First-principles data

gaseous RhH(SiH2Cl)Cl(PF3)3
functional: ωB97X-D3(BJ)
net dipole moment: 2.37 D

R3m InGaZnO₄ with B substituted for 6.25% of the In atoms (7.7×10²⁰ cm⁻³), Ga–Zn layer-segregated crystal, periodically repeated neutral dopant, fixed undoped r2SCAN cell, 3m-symmetric site, no spin–orbit coupling
functional: LAK on r²SCAN geometries
remark: not checked against measurements
calculated forbidden energy gap of the dopant-free host: 1.978 eV

Si(110):H, one H on each top Si atom, after substituting I for 9.6 H per nm², lateral cell area of 1.25 nm²
functional: r²SCAN+rVV10
remark: a rebuilt layer, which a real surface needn't reach; from a provisional projection
average back-bond ICOHP to Si before surface modification (bonds that stay intact, surface Si that receives 1 added I): -5.56 eV
mean ICOHP of the intact Si–Si back bonds after modification, for surface Si bonded to 1 added I: -5.45 eV

interstitial hydrogen near the GeO₂/Ge(110) heterointerface, host a-GeO₂, depth from interface 2: 0.9 Å, bonded neighbors: 1 O at q = +1, 1 O at q = -1
functional: HISS
remark: one site in one model; includes a wider rearrangement of the stack; the H stays a proton, with its electrons on the stack's own atoms; the same calculation in HSE06 missed its lab check
disproportionation energy U_eff for 2 D^q → D^(q+1) + D^(q−1), q = 0: -0.36 eV

a-Y₂O₃, one N2 molecule, at one cell's bottleneck, in a ring of 4 Y and 4 O atoms, centred 1.91 Å from the nearest atom of the undisturbed glass, closest contact N to O 2.32 Å, at the transition state
functional: r²SCAN+rVV10
remark: a learned potential made the glass
highest harmonic vibrational wavenumber of the guest in the rigid glass: 2280 cm⁻¹
harmonic wavenumber ν̃ of the 2nd highest guest mode in a rigid glass matrix: 370 cm⁻¹
harmonic vibrational frequency of the guest's 3rd highest mode with the glass atoms frozen: 350 cm⁻¹
4th highest harmonic eigenfrequency of the guest with the glass immobilised: 270 cm⁻¹
5th highest harmonic eigenfrequency of the guest with the glass immobilised: 180 cm⁻¹

beta-Si₃N₄ (P6₃/m, #176), silicon-site bismuth, Bi relaxed into a vacancy–Bi_i-like complex with q = -1, phonon–electron scattering omitted, directional avg.
functional: PBEsol (partly with r²SCAN force constants) + T-matrix and Boltzmann transport
remark: the same calculation in r2SCAN missed its lab check on dopants that give free carriers; the defect's scattering is probably a little low; rough, as it's largely extrapolated to long waves; this method makes the pure crystal's conductivity far too high
phonon heat conductivity for 1 × 10²¹ defects per cubic centimeter at 300 K: 11.8 W m-1 K-1

amorphous phase of In-Ga-Zn-O with 1:4:1 cation stoichiometry, O atom (bonded to 2 In, 1 Ga and 1 Zn; 2.32 Å from the defect) at interstitial H (charge -1; as a hydroxyl; nearest metals In at 2.4 Å, Ga at 2.5 Å, Ga at 2.7 Å, In at 2.8 Å and In at 2.8 Å)
functional: r2SCAN meta-GGA
remark: not checked against measurements; a learned potential made the glass; metals trap two of the electrons, and in HSE06 such forms are almost never as stable as charge +1; includes a lasting rearrangement of the glass; without the cell's charged background, about 0.2 eV higher per unit of positive charge; with the core hole its sign may differ
O 1s BE shift (initial state only) vs. mean O BE of the defect-free film: -0.28 eV
O 1s binding energy shift in the initial-state approximation, relative to the same atom without the defect: -0.12 eV

2H-WSe₂, niobium–hydrogen complex (Nb_W–Hᵢ), 2H polytype, at the measured lattice, charge 0, atom: Se with 2 W at 2.53 Å and 1 Nb at 2.55 Å, 2.6 Å from the defect
functional: r²SCAN ΔSCF
remark: such values missed their lab check, which had only other elements
change in selenium 3d binding energy from its perfect-crystal value: -0.25 eV
initial-state Se 3d binding-energy shift with respect to the pristine crystal: -0.24 eV
ΔEB(Se 3d) due to final-state effects (vs. the pristine host): -0.01 eV

the reaction cyclo[C(CH2CH3)CH2CH2CHCH]* → EtCpH* + H* on Al/Ru-terminated RuAl(110), EtCpH: 1-ethylcyclopentadiene
functional: RPBE//rev-vdW-DF2
remark: not checked against measurements
energy change of the surface reaction, each species adsorbed on its own: -0.26 eV

(001) surface of SnF₄, reaction SnH3* + F* → Sn vacancy + SnH3F(g) at a top Sn atom (originally bonded to 6 F), lateral cell area of 1.65 nm²
functional: ωB97M-V//r²SCAN+rVV10
remark: not checked against measurements; a state may be metastable
energy to desorb the etch product: 3.44 eV

4H-SiC, scandium–vacancy complex (Sc_Si–V_C), 4H polytype, charge -1, on the C site with 4 Si at 1.88 to 1.90 Å and the Si site with 4 C at 1.88 to 1.89 Å, atom: C with 3 Si at 1.82 to 1.84 Å and 1 Sc at 2.15 Å, 2.1 Å from the defect
functional: r²SCAN ΔSCF
remark: such values missed their lab check; the ground state's spin is unsure
C 1s BE shift referenced to the same crystallographic site in the pristine host: -1.37 eV
ΔEB(C 1s) relative to the perfect-crystal C site average: -1.39 eV
C 1s initial-state CLS vs. the equivalent site in defect-free bulk: -1.26 eV
final-state term of the C 1s CLS (referenced to the equivalent site in the defect-free bulk): -0.11 eV

bare AlN (112̄0) surface, reaction N2H4(g) → N2H3* + H* (dissociative adsorption; N2H3 goes to the Al atom and H to the N atom) at two bonded surface atoms (bare Al and bare N), periodic cell with a 1.07 nm² cross section
functional: RPBE//r²SCAN+rVV10
remark: not checked against measurements
energy of adsorption of the unreacted species (exothermic taken as negative): -1.53 eV
ΔE from reactants at infinite separation to product: -1.17 eV
ΔE_rxn relative to the separated reactants, best site found: -1.51 eV

zircon-type ZrSiO₄, aluminum–fluorine complex (Al_Si–F_O), charge 0, atom: F with 1 Al at 1.76 Å and 2 Zr at 2.21 to 2.44 Å, part of the defect
functional: PBEsol ΔSCF on r²SCAN geometries
remark: such values missed their lab check, which had only other elements
F 1s core-level shift with respect to F_O in the +1 charge state: -1.08 eV

substitutional Si on the C site near the interface of SiO₂ on the polar faces of 4H-SiC, model 3, Si-coordinated site (CN = 4) in 4H-SiC, d = 3.8 Å from interface 1, (0001) Si face in contact with SiO₂
functional: TASK
remark: one site in one model; the same calculation in HSE06 missed its lab check
disproportionation energy U_eff for 2 D^q → D^(q+1) + D^(q−1), q = +1: 0.66 eV

the aqueous reaction H2O2 + GeH(GeH3)(SiH3)2 → H2O + Ge(OH)(GeH3)(SiH3)2, undissociated molecules at 1 mol/L in pure water, no explicit solvent
functional: ωB97M-V/SMD//B3LYP-D4
remark: checked against only a few measurements
reaction Gibbs energy ΔrG at 25 °C: -343.9 kJ mol⁻¹
electronic reaction energy ΔE: -359.3 kJ mol⁻¹

pristine cobalt (0001) substrate, surface Co atom (bonded to 9 Co, and to P of the adsorbate; level with the adsorbate-free surface's top heavy atom; one of 3 alike) beside reacted PCl3 (split into P (on Co) and 3 × Cl (on Co)), 1.19 nm⁻² coverage
functional: PBEsol ΔSCF on r²SCAN+rVV10 geometries
remark: its lab check passed, but had no case like this; its calibration, in a metal, may not carry over; other products may be lower; about the mean of a spin-split line
EB(Co 2p3/2) (EF = 0, calibrated to one experimental line): 778.27 eV

aqueous-phase [Cr(C₂H₃O₂)(OH)(H₂O)₄]+, octahedral, quartet, ligand bound by 1 carboxyl O; ligand, in any protonation state: acetate
functional: B3LYP-D4/C-PCM with no outer waters
maximum harmonic frequency ω_max: 3810 cm⁻¹

pristine tungsten (110) substrate, O atom (in C3NiO3; bonded to C, and to W of the surface; one of 2 alike) of the adsorbed product of the step Ni(CO)4 → Ni(CO)3* + CO*, 0.88 nm⁻² coverage
functional: PBEsol ΔSCF on r²SCAN+rVV10 geometries
remark: its lab check passed, but had no case like this; the product may have lower forms
EB(O 1s) (EF = 0, calibrated to one experimental line): 530.90 eV

monoclinic HfO₂ (P2₁/c, #14), yttrium–hydrogen complex (Y_Hf–Hᵢ), spin state with total moment 0 μB for defect charge 0 and 1 μB for defect charge -1
functional: HSE06 hybrid DFT
remark: one charge is never the lowest (negative U); the host also self-traps holes; such energies were too low in their lab check
vertical photoluminescence energy for hole capture at charge -1: 4.58 eV

β-Ga₂O₃ (C2/m, #12), nitrogen–vacancy complex (N_O–V_Ga), Ga site: 4-fold O coordination, mean distance 1.84 Å, O site: 3-fold Ga coordination, mean distance 1.87 Å, net moment 1 μB (q = -1) and 0 μB (q = -2), metastable geometry for q = -2
functional: DD-r²SCAN
remark: one charge is never the lowest (negative U); such barriers missed their lab check, and real ones can be far lower
ΔEb for electron capture, q = -1 (classical, from potential energy curves along the configuration coordinate): 0.14 eV
ΔEb for e⁻ capture (Marcus), initial charge state -1: 0.12 eV

free-standing ZrO₂ slab (parent phase: polar orthorhombic Pca21, orientation: (001), cation layers: 6), P ∥ c, 1×2 supercell of area 53 Å², 2 OH⁻/H⁺ adsorbate pairs on the +/− polar faces, 2 La on Zr sites plus 1 V_O, dopants in the first cation layer at the − face
functional: r²SCAN+rVV10
remark: not checked against measurements; sensitive to the arrangement of H
ΔE_vac(doped) − ΔE_vac(undoped) with ΔE_vac taken as positive minus negative polar face: 0.46 eV

solution equilibrium [Y(H₂O)₈]^3+ + C₁₀H₁₂N₂O₈^4- <=> [Y(C₁₀H₁₂N₂O₈)(H₂O)₂]^- + 6 H₂O (water as solvent), ligand, in any protonation state: ethylenediaminetetraacetate
functional: PBE0-D3(BJ)/SMD//B3LYP-D4 with no outer waters
remark: the same calculation in ωB97M-V/SMD missed its lab check; the method's mean absolute error on like measurements is 10.0 log units
binding constant expressed as log10 K at 25 °C: 49.9

bare Nb(110) following bromine adsorption, 1.1 × 10¹⁴ cm⁻² Br added, lateral cell area of 0.92 nm²
functional: r²SCAN+rVV10
mean net atomic charge (Bader) before modification, surface Nb that gains 1 added Br neighbours: -0.10 e
post-modification mean Bader charge of surface Nb bound to 1 added Br: 0.08 e
avg. Nb-Nb back bond length, surface before modification, intact bonds, surface Nb with 1 added Br: 2.827 Å
mean d(Nb–Nb) of intact back bonds, post-modification, surface Nb with 1 added Br: 2.853 Å

bilayer of GaSe-type Ga2SSe (Se-Ga-Ga-S from the bottom) on GaSe in AbbA BccB stacking, stacking listed bottom to top, anions in uppercase, layers strained to a common in-plane lattice constant
functional: DFT-LDA
remark: not checked against measurements
van der Waals gap (distance between facing atomic planes): 3.124 Å
electrostatic potential offset between vacuum plateaus (top minus bottom): -253.7 mV
rigid-layer shear mode frequency: 14.2 cm⁻¹
rigid-layer breathing mode frequency: 25.6 cm⁻¹